Computed values

| compound | case | theory | remark | result |
|---|---|---|---|---|
| amorphous In-Zn-O with In:Zn = 5:1 | In atom (bonded to 6 O; 3.73 Å from the defect) at an O vacancy holding two H (charge +2; as one H on metal and a hydroxyl; the missing O was bonded to 2 In and 1 Zn; nearest metals Zn at 1.8 Å, In at 2.2 Å, In at 2.5 Å, In at 3.4 Å and In at 3.4 Å) | r2SCAN meta-GGA | not checked against measurements; a learned potential made the glass; without the cell's charged background, about 0.2 eV higher per unit of positive charge; with the core hole its sign may differ | initial-state In 1s binding-energy shift (relative to its element's mean in the defect-free film) -0.03 eV; initial-state In 1s binding-energy shift (relative to the same atom without the defect) 0.08 eV |
| amorphous In-Zn-O with In:Zn = 2:1 | In atom (bonded to 5 O and 1 H; to 6 O without the defect; 2.00 Å from the defect) at an O vacancy holding one H (charge -1; as H on metal; the missing O was bonded to 3 In; nearest metals In at 1.9 Å, In at 2.0 Å, In at 2.7 Å, Zn at 3.0 Å and Zn at 3.1 Å) | r2SCAN meta-GGA | not checked against measurements; a learned potential made the glass; it may ionize in a larger cell; metals trap two of the electrons, and in HSE06 such forms are almost never as stable as charge +1; without the cell's charged background, about 0.2 eV higher per unit of positive charge; with the core hole its sign may differ | initial-state In 1s binding-energy shift (relative to its element's mean in the defect-free film) 0.32 eV; initial-state In 1s binding-energy shift (relative to the same atom without the defect) 0.11 eV |
| amorphous oxide with a metal composition of In:Ga:Zn = 2:2:1 | In atom (bonded to 5 O; 3.69 Å from the defect) at interstitial H (charge +1; as a hydroxyl; nearest metals In at 2.7 Å, Zn at 2.9 Å, In at 3.0 Å, Zn at 3.0 Å and In at 3.0 Å) | r2SCAN meta-GGA | not checked against measurements; a learned potential made the glass; includes a lasting rearrangement of the glass; without the cell's charged background, about 0.2 eV higher per unit of positive charge; with the core hole its sign may differ | initial-state In 1s binding-energy shift (relative to its element's mean in the defect-free film) -0.07 eV; initial-state In 1s binding-energy shift (relative to the same atom without the defect) -0.16 eV |
| amorphous In-Ga-O with In:Ga = 3:1 | In atom (neighbours O at 2.01, 2.04, 2.05, 2.23 and 2.43 Å; nearest metal Ga at 3.28 Å; 2.23 Å from the defect) at an O vacancy (charge +2; the missing O was bonded to 3 In and 1 Ga; nearest metals In at 1.9 Å, In at 2.2 Å, Ga at 2.4 Å, In at 2.6 Å and In at 3.3 Å) | r2SCAN meta-GGA | not checked against measurements; a learned potential made the glass; without the cell's charged background, about 0.2 eV higher per unit of positive charge; with the core hole its sign may differ | initial-state In 1s binding-energy shift (relative to its element's mean in the defect-free film) 0.50 eV; initial-state In 1s binding-energy shift (relative to the same atom without the defect) 0.83 eV |
| amorphous oxide with a metal composition of In:Ga:Zn = 3:1:1 | In atom (bonded to 5 O; 3.67 Å from the defect) at an O vacancy with one H 2.2 Å away (charge -1; as H on metal; the missing O was bonded to 2 In and 1 Zn; the metals nearest to the vacant site are In at 1.6 Å, Zn at 1.7 Å, In at 2.4 Å, Ga at 3.3 Å and In at 3.5 Å) | r2SCAN meta-GGA | not checked against measurements; a learned potential made the glass; it may ionize in a larger cell; metals trap two of the electrons, and in HSE06 such forms are almost never as stable as charge +1; without the cell's charged background, about 0.2 eV higher per unit of positive charge; with the core hole its sign may differ | initial-state In 1s binding-energy shift (relative to its element's mean in the defect-free film) -0.05 eV; initial-state In 1s binding-energy shift (relative to the same atom without the defect) 0.07 eV |
| amorphous oxide with a metal composition of In:Ga:Zn = 5:1:6 | In atom (bonded to 6 O; 2.67 Å from the defect) at interstitial H (charge +1; as a hydroxyl; nearest metals In at 2.4 Å, Zn at 2.5 Å, In at 2.6 Å, In at 2.7 Å and In at 3.0 Å) | r2SCAN meta-GGA | not checked against measurements; a learned potential made the glass; without the cell's charged background, about 0.2 eV higher per unit of positive charge; with the core hole its sign may differ | initial-state In 1s binding-energy shift (relative to its element's mean in the defect-free film) 0.18 eV; initial-state In 1s binding-energy shift (relative to the same atom without the defect) 0.17 eV |
| amorphous In-Ga-Zn oxide (In:Ga:Zn = 5:1:3) | In atom (bonded to 5 O; 3.90 Å from the defect) at an O vacancy holding two H (charge +2; as one H on metal and a hydroxyl; the missing O was bonded to 2 In, 1 Ga and 1 Zn; nearest metals In at 2.2 Å, Zn at 2.2 Å, In at 2.3 Å, Ga at 2.3 Å and In at 3.4 Å) | r2SCAN meta-GGA | not checked against measurements; a learned potential made the glass; without the cell's charged background, about 0.2 eV higher per unit of positive charge; with the core hole its sign may differ | initial-state In 1s binding-energy shift (relative to its element's mean in the defect-free film) 0.33 eV; initial-state In 1s binding-energy shift (relative to the same atom without the defect) 0.10 eV |
| amorphous In-Ga-O with In:Ga = 2:1 | In atom (neighbours O at 2.01, 2.09, 2.10, 2.17 and 2.63 Å; nearest metal Ga at 3.07 Å), pristine structure from quench run 8 | r2SCAN meta-GGA | not checked against measurements; a learned potential made the glass | initial-state In 1s binding-energy shift (relative to its element's mean in the defect-free film) 0.58 eV |
| amorphous oxide with a metal composition of In:Ga:Zn = 10:1:1 | In atom (bonded to 5 O; to 6 O without the defect; 3.38 Å from the defect) at an O vacancy holding one H (charge +1; as H on metal; the missing O was bonded to 4 In; nearest metals In at 2.0 Å, In at 2.5 Å, In at 2.6 Å, In at 3.4 Å and In at 4.2 Å) | r2SCAN meta-GGA | not checked against measurements; a learned potential made the glass; without the cell's charged background, about 0.2 eV higher per unit of positive charge; with the core hole its sign may differ | initial-state In 1s binding-energy shift (relative to its element's mean in the defect-free film) -0.25 eV; initial-state In 1s binding-energy shift (relative to the same atom without the defect) 0.10 eV |
| amorphous oxide with a metal composition of In:Ga:Zn = 1:2:1 | In atom (bonded to 6 O; to 5 O without the defect; 3.92 Å from the defect) at an O vacancy with one H 2.3 Å away (charge -1; as H on metal; the missing O was bonded to 1 In, 2 Ga and 1 Zn; the metals nearest to the vacant site are Ga at 1.6 Å, In at 1.7 Å, Ga at 2.5 Å, Zn at 2.6 Å and In at 3.7 Å) | r2SCAN meta-GGA | not checked against measurements; a learned potential made the glass; metals trap two of the electrons, and in HSE06 such forms are almost never as stable as charge +1; without the cell's charged background, about 0.2 eV higher per unit of positive charge; with the core hole its sign may differ | initial-state In 1s binding-energy shift (relative to its element's mean in the defect-free film) 0.09 eV; initial-state In 1s binding-energy shift (relative to the same atom without the defect) 0.15 eV |
| amorphous In-Ga-O with In:Ga = 1:1 | In atom (bonded to 4 O; 2.59 Å from the defect) at interstitial H (charge -1; as a hydroxyl; nearest metals Ga at 2.3 Å, In at 2.6 Å, In at 2.7 Å, Ga at 2.7 Å and Ga at 2.7 Å) | r2SCAN meta-GGA | not checked against measurements; a learned potential made the glass; metals trap two of the electrons, and in HSE06 such forms are almost never as stable as charge +1; includes a lasting rearrangement of the glass; without the cell's charged background, about 0.2 eV higher per unit of positive charge; with the core hole its sign may differ | initial-state In 1s binding-energy shift (relative to its element's mean in the defect-free film) -0.11 eV; initial-state In 1s binding-energy shift (relative to the same atom without the defect) -0.18 eV |
| amorphous In-Zn-O with In:Zn = 1:3 | In atom (neighbours O at 2.05, 2.12, 2.14, 2.18 and 2.24 Å; nearest metal Zn at 2.93 Å), pristine structure from quench run 6 | r2SCAN meta-GGA | not checked against measurements; a learned potential made the glass | initial-state In 1s binding-energy shift (relative to its element's mean in the defect-free film) -0.02 eV |